formula	system	method	remark	q(EF = E_VBM), 4H-SiC [e]	equilibrium defect charge with EF aligned to the bottom of the conduction band of 4H-SiC [e]
interstitial C near the interface of SiO2 on the polar faces of 4H-SiC (model 3)	4.9 Å into the amorphous SiO2 from interface 1, the Si face, (0001), of 4H-SiC against SiO2, bonded to 1 O + 1 Si at charge +2, bonded to 1 O + 2 Si at charge -1	HISS	one site in one model; shallow levels aren't counted; includes a wider rearrangement of the stack; the defect moves or rebonds away from this site; its depth differs with its charge	2	-1